Calculated properties

HfZr5C5 (Cm) by r2SCAN → bulk modulus 194 GPa
Mn₃NiNd₄O₁₂ (P1̄) by r2SCAN+U → bulk modulus 169 GPa